H-terminated Ge(001)-(2×1), reaction Si2H6(g) + H* → SiH3* + SiH4(g) (exchange with a surface group; the two bonds swap partners) at a surface Ge atom, 2.56 nm² cell; r2SCAN+rVV10 (remark: not checked against measurements); adsorption energy before reaction (negative if bound) -0.37 eV; reaction energy (from the separated reactants to the separated products) -0.42 eV; reaction energy (from the separated reactants to the adsorbed products, before desorption) -0.61 eV; desorption energy of the gaseous product 0.19 eV
MgO (space group Fm-3m), C on O's site, charge 0, spin 1, about D3d symmetry, nucleus: O with 6 Mg at 2.08 to 2.11 Å, 3.03 Å from the atom with the most spin, mean of 6 alike; r2SCAN on HSE06 geometries; quadrupole coupling eQVzz/h of ¹⁷O 0.50 MHz; net spin on the atom (in its Voronoi cell) 0.009 electrons
wurtzite-phase Al0.75Sc0.25N (0001) layer between two grounded Zr-terminated ZrN (111) contacts, 8 cation planes thick, ordered alloy with zigzag chains of the rarer cation, rock-salt ZrN strained to fit the film, abrupt single-domain model, at the interface that the polarization points away from; r2SCAN+rVV10 (remark: not checked against measurements); areal density of contacts from the film's N to the electrode's Zr 33.4 per nm²; shortest length of contacts from the film's N to the electrode's Zr 2.38 Å; mean length of contacts from the film's N to the electrode's Zr 2.49 Å; areal density of contacts from the film's Al to the electrode's Zr 25.1 per nm²; shortest length of contacts from the film's Al to the electrode's Zr 2.96 Å; mean length of contacts from the film's Al to the electrode's Zr 2.97 Å
MoP (space group P-6m2), free-standing 1.56 nm diameter [0001] nanowire, 42 atoms per repeat, as Mo21P21; PBEsol on rescaled r2SCAN geometries (remark: this method missed its lab check on elements' work functions); work function 4.65 eV
HF adsorbate on the clean (111) surface of silver, coverage 0.87 per nm², intact; r2SCAN+rVV10 (remark: this method missed its lab check); adsorption energy (negative if bound) -0.21 eV
CH3OH* → CH3* + OH* on Mo(110) precovered with 10.7 F atoms/nm², 1.12 nm² cell; r2SCAN+rVV10//rev-vdW-DF2 (remark: not checked against measurements; the layer rearranges into a lower form than its reference; the layer has a lower arrangement that the search missed); reaction energy (each species adsorbed separately) -1.48 eV
h-BN (space group P63/mmc), Si on B's site, at the measured lattice, charge +1, atom: N with 3 B at 1.53 Å and 1 Si at 1.96 Å, 2.0 Å from the defect; DFT (r2SCAN); Bader charge of N (ground state) -2.28 e; change in the Bader charge of N (from the perfect crystal) -0.06 e
a-SiCN:H (39 at.% H, Si36N22C28H54), reaction Si-N + H2 → Si-H + H-N of one molecule with one Si-N bond, at one 1.77 Å bond picked for a low product, with the attacked Si bonded to 1 H, 1 N and 2 C, and the leaving N to 1 H and 2 Si at angles of 114° and 121° to the bond; r2SCAN+rVV10 (remark: this method missed its lab check on reaction energies; the glass is a bond-switching model); free energy of reaction (each gas at 1 bar, 25 °C) -0.24 eV; free energy of reaction (each gas at 1 bar, 400 °C) 0.23 eV; free energy of reaction (each gas at 1 bar, 900 °C) 0.85 eV
amorphous ternary oxide containing indium and gallium in a mole ratio of 1 to 1, O vacancy (charge +1; the missing O was bonded to 1 In and 2 Ga; nearest metals In at 1.5 Å, Ga at 1.8 Å, Ga at 3.5 Å, Ga at 3.5 Å and In at 3.5 Å); hybrid DFT (HSE06) (remark: not checked against measurements; a learned potential made the glass); energy relative to the mean of the two neighbouring charge states (positive if this form is never stable) 0.82 eV
W (110), bare, trimethylamine adsorbed, 1.13 nm² cell; RPBE//r2SCAN+rVV10 (remark: not checked against measurements); molecular adsorption energy (negative if bound) -0.15 eV
amorphous ternary oxide containing indium and zinc in a mole ratio of 1 to 5, O atom (bonded to 1 In and 2 Zn; 2.77 Å from the defect) at an O vacancy holding one H (charge -1; as H on metal; the missing O was bonded to 3 In; nearest metals In at 2.1 Å, In at 2.1 Å, In at 2.3 Å, In at 3.5 Å and Zn at 3.5 Å); DFT (r2SCAN) (remark: not checked against measurements; a learned potential made the glass; it may ionize in a larger cell; metals trap two of the electrons, and in HSE06 such forms are almost never as stable as charge +1; without the cell's charged background, about 0.2 eV higher per unit of positive charge; with the core hole its sign may differ); initial-state O 1s binding-energy shift (relative to its element's mean in the defect-free film) -0.59 eV; initial-state O 1s binding-energy shift (relative to the same atom without the defect) -0.10 eV
a CuInP2S6-type monolayer of CuInP2S6, at +2% biaxial strain, uniform polarization reversal at fixed lattice, at the transition state; r2SCAN+rVV10 (remark: not checked against measurements); shortest In-S distance (In with 6 neighbors) 2.59 Å; longest In-S distance (In with 6 neighbors) 2.84 Å; shortest Cu-S distance (Cu with 6 neighbors) 2.31 Å; longest Cu-S distance (Cu with 6 neighbors) 3.36 Å